First-principles data

Within r²SCAN, Li3Ca2YbPb3 (space group #187) is found to have a density of states at the Fermi level with spin-orbit coupling of 0.66 per eV per atom.
Within r2SCAN+rVV10, Ba2TaO4 (space group #12) is found to have a closest Ta–O contact distance of 1.97 Å and a closest Ba–O contact distance of 2.83 Å.
Within r²SCAN, SrAu(SeO3)2 (space group #15) is found to have an unsigned quadrupole coupling constant (QCC) of Au of 290 MHz and a highest zero-field quadrupole resonance frequency of the Au nuclei of 149 MHz.
Within r2SCAN with HSE06 band edges, an antimony substitutional on germanium in Lu6Ge4O17 (space group #13) (site 4g at 0.28 0.08 0.23, in the growth that favours it most) is found to have a defect formation energy E^f for a mid-gap Fermi level of 1.25 eV.
Within r2SCAN+rVV10, EuGdAuTe3 (space group P21/m) is found to have a principal EFG component V_zz at the Au site of 9.24 ×10²¹ V/m², a η_Q(Au) of 0.56, an unsigned quadrupole coupling constant (QCC) of Au of 122 MHz and a highest zero-field quadrupole resonance frequency of the Au nuclei of 64.2 MHz.
Within r2SCAN with HSE06 band edges, titanium on the tellurium site in CaTiTeO6 (space group #149) (in the growth that favours it most) (remark: further charges may be stable) is found to have a defect formation energy E^f for a mid-gap Fermi level of 2.34 eV.
SrCoPdGe2 (space group #119) was studied in r2SCAN+SOC, where its anisotropy constant K equals 0.0009 MJ/m³ and its E_MAE equals 0.0006 meV per magnetic atom.
Within r²SCAN, SrPtGe (space group #109) is found to have a principal EFG component V_zz at the Pt site of -27.1 ×10²¹ V/m² and a η_Q(Pt) of 0.75.
Zr4CoSi (space group #124) was studied in r²SCAN, where its mean spins by Hirshfeld partitioning (Co) equals 0.48 μB.
A titanium substitutional on niobium in double perovskite barium indium niobate (in the growth that favours it most) was studied in r2SCAN with HSE06 band edges (remark: further charges may be stable), where its defect formation energy E^f for a mid-gap Fermi level equals -0.65 eV.
Within r2SCAN+rVV10 shifted to the HSE06 gap, K2AuH (space group Cmcm) is found to have an absorption coefficient at 589 nm from direct transitions of 12 per μm.
CuNiSeS (space group #160) was studied in r2SCAN+SOC, where its orbital moment μ_L of Ni for spins parallel to [1 0.50 −0.04] equals 0.080 μB and its orbital moment μ_L of S for spins parallel to [1 0.50 −0.04] equals -0.003 μB.
K4HgBi2 (space group R-3m) was studied in r2SCAN+rVV10, where its principal EFG component V_zz at the Hg site equals -58.7 ×10²¹ V/m², its η_Q(Hg) equals 0.00, its unsigned quadrupole coupling constant (QCC) of Hg equals 550 MHz and its highest zero-field quadrupole resonance frequency of the Hg nuclei equals 275 MHz.
Within r²SCAN, EuIr4In2Ge4 (space group #121) is found to have a principal EFG component V_zz at the Ir site of -15.7 ×10²¹ V/m² and a η_Q(Ir) of 0.18.
Na2MnPa2Se6 (space group #12) was studied in HSE06, where its calculated E_g^dir equals 2.04 eV.
VRh2Pt4 (space group #12) was studied in r2SCAN+SOC, where its anisotropy constant K equals 0.37 MJ/m³ and its E_MAE equals 0.23 meV per magnetic atom.
Within r²SCAN, Ca2La3N4 (space group #12) is found to have a mean atomic volume of 19.9 Å³ per atom.
Te on W's site in 2H-WTe2 (space group P63/mmc) was studied in DD-RSH-CAM, where its (+1/0) donor level above the valence band equals 0.29 eV, its donor ionization energy (+1/0) equals 0.90 eV, its acceptor ionization energy (0/-1) equals 0.73 eV, its (0/-1) acceptor level below the conduction band equals 0.47 eV, its (-1/-2) double acceptor level above the valence band equals 0.86 eV and its (-1/-2) double acceptor level below the conduction band equals 0.33 eV.
Within r2SCAN with HSE06 band edges, a chlorine substitutional on oxygen in Ba2Bi2O5 (space group #14) (site 2a at 0 0 0, in the growth that favours it most) is found to have a defect formation energy E^f for a mid-gap Fermi level of 1.09 eV.
Within r2SCAN+rVV10, the 2D heterostructure GaSe/Bi2Te3 is found to have an interfacial dipole step ΔV of -0.038 eV.
Within HSE06, a zinc vacancy in Ba2ZnO3 (space group #15) is found to have a (+2/+1) double donor level above the valence band of 0.74 eV and a (+2/+1) double donor level below the conduction band of 3.67 eV.
Within r2SCAN+rVV10, CaCl2·6H2O (space group #150) is found to have a per-axis rms displacement of Ca atoms from equilibrium at 0 K of 0.053 Å, a per-axis rms displacement of O atoms from equilibrium at 0 K of 0.075 Å, a per-axis rms displacement of H atoms from equilibrium at 0 K of 0.152 Å and a per-axis rms displacement of Cl atoms from equilibrium at 0 K of 0.066 Å.
V2FePt (space group #123) was studied in r²SCAN, where its principal EFG component V_zz at the Pt site equals -6.14 ×10²¹ V/m² and its η_Q(Pt) equals 0.00.
N-type carriers in Zr2CuGe4 (space group #63) was studied in r2SCAN+SOC (remark: The undoped crystal's own electrons and holes change the coefficient by 10 μV/K or more up to 10²⁰ per cm³ at 300 K, up to 10²¹ at 600 K and up to 10²¹ at 900 K, and the second set's often at heavier doping and lower temperature too. Those values, of which some even have their sign reversed, hang on the overlap, and on giving electrons and holes the same relaxation time), where its S (300 K, doping 1e+20 cm⁻³) equals 7 μV/K and its S (300 K, doping 1e+21 cm⁻³) equals 10 μV/K.
cubic HfO2(111) on a cubic PbS(100) substrate was studied in r2SCAN+rVV10 with HSE06 band edges (remark: this method missed its lab check), where its ΔE_c (HfO2 relative to PbS) equals 2.33 eV.
Within r2SCAN+rVV10, K3Sm3NpS8 (space group R-3m) is found to have an absolute local spin moment on Np with SOC included and 4f moments omitted of 2.77 μB.
Co2NiAl (space group I-4m2) was studied in r2SCAN+SOC, where its aluminum orbital moment m_orb for S ∥ c equals -0.002 μB, its orbital magnetic moment of nickel with spins along the a axis equals 0.030 μB and its orbital magnetic moment of aluminum with spins along the a axis equals -0.002 μB.
Ti2VCo3 (space group #164) was studied in r2SCAN+SOC, where its orbital magnetic moment of vanadium with spins along the a axis equals -0.003 μB.
Within r²SCAN, a Ni2In/InAlAs2(001) stack is found to have an areal energy density of the interface of 0.59 J/m^2.
Within r2SCAN+rVV10, Ba3Pt (space group Cmmm) is found to have a density of states at the Fermi level of 0.73 per eV per atom and a Sommerfeld parameter γ from the bare DOS at E_F of 6.88 mJ/(mol K²).
Within r²SCAN, Sr2HgO2Br2 (space group C2/m) is found to have an unsigned quadrupole coupling constant (QCC) of Hg of 648 MHz and a highest zero-field quadrupole resonance frequency of the Hg nuclei of 325 MHz.
niobium triiodide (space group #15) was studied in HSE06, where its electronic dielectric constant equals 6.29, its refractive index (RI) equals 2.51, its birefringence equals 0.752, its reflectance in the transparent region below the gap equals 0.185 and its electronic dipole polarizability equals 22.1 Å³ per formula unit.